DFT results

Sc2Se3 in Pnma (-1% biaxial strain in the (100) plane) was studied in r2SCAN, where its electron effective mass m* equals 0.54 m_e.